First-principles data

ordered In$_{0.125}$Al$_{0.875}$N in Cm, no. 8, Re at the Al position, an ordered alloy, on the 4b site with 4 N neighbours at a mean 1.90 Å | HSE06 (remark: a charge may not be stable) | highest thermodynamically stable charge state 4 e
GaAl7N8 in Cm, Sr on Al's site, an ordered alloy, on the 2a site with 4 N neighbours at a mean 1.90 Å | r2SCAN with HSE06 band edges (remark: a further charge may be stable; this method missed its lab check) | highest thermodynamically stable charge state 0.00 e | lowest stable charge state -1 e
ordered Mg$_{0.25}$Zn$_{0.75}$Se in P$\bar{4}$3m, no. 215, vanadium at the Mg position, an ordered alloy | r2SCAN with HSE06 band edges (remark: a further charge may be stable; this method missed its lab check) | highest thermodynamically stable charge state 1 e | lowest stable charge state 0.00 e
ordered In$_{0.25}$Al$_{0.75}$P in P$\bar{4}$3m, no. 215, Ta at the In position, an ordered alloy | HSE06 | highest thermodynamically stable charge state 2 e | lowest stable charge state 0.00 e
ordered Mg$_{0.5}$Zn$_{0.5}$Se in P$\bar{4}$m2, no. 115, Sb at the Mg position, an ordered alloy | DD-RSH-CAM | highest thermodynamically stable charge state 3 e | lowest stable charge state -1 e
ordered Ga$_{0.5}$Al$_{0.5}$Sb in P$\bar{4}$m2, no. 115, Re at the Al position, an ordered alloy | HSE06 | highest thermodynamically stable charge state 1 e | lowest stable charge state 0.00 e
α-bismuth triselenide, Zn in an interstitial position | DD-RSH-CAM (remark: a further charge may be stable; a lower state may be missing; this method missed its lab check) | highest thermodynamically stable charge state 2 e | lowest stable charge state 0.00 e
ordered ZnSe$_{0.25}$S$_{0.75}$ in P$\bar{4}$3m, no. 215, Ti at the Zn position, an ordered alloy | r2SCAN with HSE06 band edges (remark: a further charge may be stable; this method missed its lab check) | highest thermodynamically stable charge state 2 e | lowest stable charge state 0.00 e
ordered AlSb$_{0.125}$As$_{0.875}$ in F$\bar{4}$3m, no. 216, F at the Sb position, an ordered alloy | r2SCAN with HSE06 band edges (remark: a further charge may be stable) | highest thermodynamically stable charge state 2 e | lowest stable charge state 0.00 e
ordered Ga$_{0.875}$Al$_{0.125}$As in F$\bar{4}$3m, no. 216, Ag in an interstitial position, an ordered alloy | DD-RSH-CAM (remark: a lower state may be missing; this method missed its lab check) | highest thermodynamically stable charge state 1 e | lowest stable charge state 0.00 e
BiSbTe$_{3}$ in P2/m, no. 10, Mg in an interstitial position, an ordered alloy | r2SCAN+rVV10 with HSE06 band edges (remark: a further charge may be stable; a lower state may be missing; this method missed its lab check) | highest thermodynamically stable charge state 2 e | lowest stable charge state 0.00 e
Ge4SeS3 in P-1, interstitial Li, an ordered alloy | DD-RSH-CAM (remark: a lower state may be missing; this method missed its lab check) | highest thermodynamically stable charge state 1 e | lowest stable charge state 0.00 e
stibnite (antimony(III) sulfide), Si in an interstitial position | r2SCAN+rVV10 with HSE06 band edges (remark: a further charge may be stable; a lower state may be missing) | highest thermodynamically stable charge state 4 e | lowest stable charge state 0.00 e
cubic lanthanum(III) oxide in Ia$\bar{3}$, no. 206, Na in an interstitial position | r2SCAN with HSE06 band edges (remark: a lower state may be missing; a further charge may be stable) | highest thermodynamically stable charge state 1 e | lowest stable charge state 0.00 e
ordered Ga$_{0.75}$Al$_{0.25}$P in P$\bar{4}$3m, no. 215, Cl in an interstitial position, an ordered alloy | HSE06 (remark: a lower state may be missing; this method missed its lab check) | highest thermodynamically stable charge state 1 e | lowest stable charge state -1 e
ordered Ga$_{0.25}$Al$_{0.75}$P in P$\bar{4}$3m, no. 215, Ge at the P position, an ordered alloy | HSE06 (remark: not checked against measurements) | highest thermodynamically stable charge state 1 e | lowest stable charge state -1 e
zincblende aluminium arsenide, P in an interstitial position | DD-RSH-CAM (remark: a lower state may be missing; the guest may have taken a host atom's site; a charge may not be stable; a further charge may be stable; this method missed its lab check) | highest thermodynamically stable charge state 3 e
luzonite Ga$_{0.75}$Al$_{0.25}$As, Ti at the Al position, an ordered alloy | DD-RSH-CAM (remark: this method missed its lab check) | highest thermodynamically stable charge state 1 e | lowest stable charge state -1 e
Aurivillius-phase SrBi2Ta2O9 in Cmc21, interstitial Au | r2SCAN with HSE06 band edges (remark: a further charge may be stable; a lower state may be missing) | highest thermodynamically stable charge state 5 e | lowest stable charge state -1 e
2H-MoTe2 in P63/mmc, interstitial Ru | DD-RSH-CAM (remark: a lower state may be missing; this method missed its lab check) | highest thermodynamically stable charge state 1 e | lowest stable charge state -1 e
rhombohedral yttrium oxide fluoride, Ca at the Y position | HSE06 (remark: the carriers may be the host's own; a charge may not be stable; a further charge may be stable; not checked against measurements) | highest thermodynamically stable charge state 2 e
ordered Mg$_{0.75}$Cd$_{0.25}$Te in P$\bar{4}$3m, no. 215, Gd at the Cd position, an ordered alloy | DD-RSH-CAM (remark: a lower state may be missing; a further charge may be stable; this method missed its lab check) | highest thermodynamically stable charge state 1 e | lowest stable charge state -1 e
ordered GeSe$_{0.75}$S$_{0.25}$ in P$\bar{1}$, no. 2, Bi at the Ge position, an ordered alloy, on the 2i site with 1 S + 2 Se neighbours at a mean 2.53 Å | DD-RSH-CAM (remark: this method missed its lab check) | highest thermodynamically stable charge state 1 e | lowest stable charge state -1 e
hawleyite (cadmium(II) sulfide), Br at the S position | HSE06 (remark: a further charge may be stable; this method missed its lab check) | highest thermodynamically stable charge state 1 e | lowest stable charge state 0.00 e
ordered AlSb$_{0.75}$As$_{0.25}$ in P$\bar{4}$3m, no. 215, Na at the Al position, an ordered alloy | DD-RSH-CAM (remark: a further charge may be stable) | highest thermodynamically stable charge state 0.00 e | lowest stable charge state -2 e
ordered In$_{0.25}$Al$_{0.75}$As in P$\bar{4}$3m, no. 215, Ge at the As position, an ordered alloy | DD-RSH-CAM (remark: a charge may not be stable; this method missed its lab check) | highest thermodynamically stable charge state 1 e
α-germanium monoselenide in Pnma, no. 62, Sb at the Se position | HSE06 (remark: a charge may not be stable; not checked against measurements) | highest thermodynamically stable charge state 1 e
CuAu-ordered GaAlAs2 in P-4m2, Br on As's site, an ordered alloy | HSE06 (remark: a further charge may be stable) | highest thermodynamically stable charge state 2 e | lowest stable charge state 0.00 e